At the r²SCAN level, the (11-27)[1-100] symmetric tilt GB in hcp Zr (remark: may depend on the cell's size) shows a nearest-neighbor Zr-Zr distance (shortest) of 2.75 angstrom.